SrThCl<sub>6</sub> in R-3, rhombohedral, +0.75% shear, axes [11-20] and [0001] by r²SCAN -> mean distance to the nearest neighbour 2.722 Å, shortest distance from Cl to its first shell of neighbours 2.695 Å, longest distance from Cl to its first shell of neighbours 2.913 Å
wurtzite ZnO in P63mc, +4.5% shear strain between [1-100] and [11-20] by HSE -> mean distance to the nearest neighbour 1.977 Å, shortest distance from Zn to its first shell of neighbours 1.977 Å, longest distance from Zn to its first shell of neighbours 1.987 Å
Cu2ZnSnS4 in I-4, +2.4% biaxial strain in the (001) plane, other dimensions held by r²SCAN -> mean distance to the nearest neighbour 2.362 Å, shortest distance from S to its first shell of neighbours 2.341 Å, longest distance from S to its first shell of neighbours 2.466 Å
Cd<sub>2</sub>MnI<sub>5</sub>Cl in Cm, monoclinic, uniaxial strain ∥ [100]: +3%, transverse dimensions constant by r2SCAN+rVV10 -> mean distance to the nearest neighbour 2.800 Å, shortest distance from Cd to its first shell of neighbours 2.770 Å, longest distance from Cd to its first shell of neighbours 3.035 Å
Y<sub>3</sub>Co<sub>2</sub>Ga in P4/mmm, tetragonal, in the Sc<sub>3</sub>Co<sub>2</sub>Ga lattice by GGA-PBEsol -> mean distance to the nearest neighbour 2.715 Å, mean distance from the Y site to its first shell of neighbours 2.891 Å
gallium monoarsenide in P4<sub>2</sub>/mnm, tetragonal, ε<sub>biax</sub> = +3.6% in the (001) plane, all other strains zero by HSE -> mean distance to the nearest neighbour 2.494 Å, shortest distance from Ga to its first shell of neighbours 2.494 Å, longest distance from Ga to its first shell of neighbours 2.553 Å
scandium monogermanide in Cmcm, orthorhombic, ε<sub>biax</sub> = +1.6% in the (001) plane, all other strains zero by r²SCAN -> mean distance to the nearest neighbour 2.721 Å, shortest distance from Sc to its first shell of neighbours 2.808 Å, longest distance from Sc to its first shell of neighbours 3.084 Å
wurtzite AlAs in P63mc, -3.6% uniaxial strain along [0001], other dimensions held by r²SCAN -> mean distance to the nearest neighbour 2.415 Å, shortest distance from As to its first shell of neighbours 2.415 Å, longest distance from As to its first shell of neighbours 2.434 Å
GST-124 in R3m, rhombohedral, uniaxial strain ∥ [11-20]: +3%, transverse dimensions constant by rVV10 -> mean distance to the nearest neighbour 3.026 Å, shortest distance from Te to its first shell of neighbours 2.875 Å, longest distance from Te to its first shell of neighbours 3.412 Å
Ag3Y6Al2In in Immm, on the lattice of Mg3Y6Al2In by r²SCAN -> mean distance to the nearest neighbour 3.180 Å, mean distance from the Ag site to its 8 nearest neighbours 3.212 Å
Co4N in Pm-3m, +2% uniaxial strain along [111], other dimensions held by r²SCAN -> mean distance to the nearest neighbour 2.015 Å, shortest distance from Co to its first shell of neighbours 1.865 Å, longest distance from Co to its first shell of neighbours 2.654 Å
Mg2AsP7 in P1, +2% biaxial strain in the (001) plane, other dimensions held by HSE -> mean distance to the nearest neighbour 2.295 Å, shortest distance from As to its first shell of neighbours 2.305 Å, longest distance from As to its first shell of neighbours 2.311 Å
Cu<sub>2</sub>Sn in P-3m1, trigonal, in the Cu<sub>2</sub>Al lattice by r²SCAN -> mean distance to the nearest neighbour 2.467 Å, mean distance from the Sn site to its 14 nearest neighbours 2.709 Å
bismuth selenide bromide in P2<sub>1</sub>/m, monoclinic, +1.12% shear, axes [010] and [100] by HSE06+D3 -> mean distance to the nearest neighbour 2.888 Å, shortest distance from Br to its first shell of neighbours 3.059 Å, longest distance from Br to its first shell of neighbours 3.101 Å
B1 tantalum(IV) carbide, +0.75% shear, axes [001] and [110] by r²SCAN -> mean distance to the nearest neighbour 2.231 Å, shortest distance from C to its first shell of neighbours 2.231 Å, longest distance from C to its first shell of neighbours 2.231 Å
Hf<sub>2</sub>PdIn in P4/mmm, tetragonal, in the Hf<sub>2</sub>CuIn lattice by r²SCAN -> mean distance to the nearest neighbour 2.895 Å, mean distance from the Pd site to its 12 nearest neighbours 2.926 Å